compound; system; functional; remark; binding energy (positive if bound) relative to a free S atom (charge +1 before and after) [eV]; binding energy (positive if bound) relative to a free S atom (charge 0 before and after) [eV]; binding energy (positive if bound) relative to a free S atom (Fermi level at the CBM of amorphous InGaZnO4) [eV]
model 2 of the a-SiO2/a-InGaZnO4 interface with a nearby O vacancy and added S; 6.6 Å deep in a-InGaZnO4, measured from interface 1; r2SCAN; "one site in one model; not checked against measurements"; 4.20; 5.34; 5.34